Simulation summary

Compound	Space group	Case	Functional	Remark	Result
nickel	Fm-3m	unsupported nanowire of diameter 0.47 nm with its axis along [111], made, 10 atoms per repeat, 300 K, current along the wire	r2SCAN on rescaled PBEsol geometries	not checked against measurements; a lower magnetic state may have been missed; very sensitive to the Fermi level	conductance in the ballistic limit 2.10 G₀; conductance per unit cross-section in the ballistic limit 0.932 ×10¹⁵ S/m²; ballistic conductance per unit area normalised by its bulk value 0.580; σ/σ$_{bulk}$ in the constant relaxation time approximation with τ = τ$_{bulk}$ 0.894; ratio of majority-spin to total ballistic conductance 71 %
single W adatom on Ni-substituted Cu(111) (Ni in 1/4 of the top layer)	-	-	RPBE	the same calculation in r2SCAN+rVV10 missed its lab check on metal adatoms; the added element's arrangement is assumed	ΔE$_{ads}$ from the free atom (negative = exothermic) -3.286 eV
β-Si$_3$N$_4$(0001) with NH$_2$ and NH coverages of 6.0 and 6.0 nm⁻²	-	band of the rock of NH2 bonded to Si (2 modes per cell) at the reacting site after the step N-H* + Si(nPr)(OMe)3 → N-Si(nPr)(OMe)2* + MeOH, 1.5 nm² cell	r2SCAN+rVV10	such values missed their lab check in r2SCAN+rVV10; the product may have lower forms	minimum harmonic wavenumber among the band's modes 900 1/cm; highest harmonic frequency in the band 932 1/cm; harmonic IR band position for out-of-plane polarization 928 1/cm; infrared absorption wavenumber (harmonic approx., in-plane field) 912 1/cm
gaseous NbOF2	-	name: difluorooxoniobium	G0W0@ωB97X-D3(BJ)//ωB97X-D3(BJ)	not checked against measurements	binding energy of occupied level 7 counted down from the HOMO, degenerate levels counted once 16.5 eV; binding energy of occupied level 8 counted down from the HOMO, degenerate levels counted once 28.0 eV; binding energy of occupied level 9 counted down from the HOMO, degenerate levels counted once 36.0 eV
gas-phase ligand exchange MnCp2 + AlCl3 → MnCpCl + AlCpCl2	-	-	ωB97M-V//ωB97X-D3(BJ)	not checked against measurements; a ground state's spin is unsure	Δ$_r$H(298 K) 2.2 kJ/mol; Gibbs free energy of the products relative to the reactants at 100 °C and 1 bar -0.8 kJ/mol; Gibbs free energy of the products relative to the reactants at 200 °C and 1 bar -1.9 kJ/mol; Gibbs free energy of the products relative to the reactants at 300 °C and 1 bar -3.1 kJ/mol; Gibbs free energy of the products relative to the reactants at 400 °C and 1 bar -4.3 kJ/mol
hexagonal La2O3	P-3m1	Y on La's site next to interstitial O, charge -1, spin 1/2, about Cs symmetry, nucleus: La with 8 O at 2.37 to 3.21 Å, 2.39 Å from the atom with the most spin, mean of 2 alike	r2SCAN on HSE06 geometries	this charge is never the stable one	∫(ρ↑ − ρ↓) dV over the atom's Voronoi cell -0.009 electrons
amorphous In-Zn-O with In:Zn = 1:2	-	O atom (bonded to 4 Zn; 3.76 Å from the defect) at an O vacancy holding two H (charge 0; as two H on metals; the missing O was bonded to 1 In and 3 Zn; nearest metals Zn at 1.8 Å, In at 1.8 Å, Zn at 2.2 Å, Zn at 2.7 Å and In at 3.2 Å)	r2SCAN meta-GGA	such values missed their lab check; a learned potential made the glass	¹⁷O quadrupole coupling constant (C_Q) 1.67 MHz; asymmetry parameter η of the electric field gradient tensor 0.73
InAlP$_2$	P-4m2	rhodium atom occupying an indium lattice site	r2SCAN meta-GGA	-	Bader charge of the Rh atom in charge state +2 0.04 e; Bader charge of the Rh atom in charge state +1 0.06 e
isolated Ni adatom on Au(111)	-	-	transition-state theory on PBEsol with r2SCAN+rVV10's prefactor	the same calculation in r2SCAN+rVV10 missed its lab check on barriers; only a scale, as the barrier is under 3 kT	adatom hop rate per path along the easy diffusion direction at 400 °C 2.2e+11 s⁻¹
gaseous Mo((CH3)3CNH)I3	-	-	ωB97X-D3(BJ)	-	permanent electric dipole moment (μ) 5.16 D
the reaction MoCp(CO)2(NO)* → MoCp(CO)(NO)* + CO* on Mo(110) precovered with 9.1 CO per nm²	-	1.75 nm² cell	RPBE//rev-vdW-DF2	the barrier may be too high, as the path starts above the reactants' lowest state	change in transition-state energy from the clean surface, with both energies relative to the gas 3.22 eV
hafnon (hafnium silicate)	-	nitrogen atom occupying an oxygen lattice site	HSE06 hybrid DFT	not checked against measurements	0–0 transition energy for electron capture starting from charge state 0 4.65 eV; relaxation energy for electron capture in charge state 0 1.37 eV; mean phonon energy E$_{ph}$ for capture of an electron by the 0 charge state 70 meV; S (Huang–Rhys, lower bound) for e⁻ capture at q = 0 19.5; configuration-coordinate crossing-point barrier for electron capture by the 0 charge state 1.96 eV; E$_{em}$ (radiative e⁻ capture, initial charge 0) 3.28 eV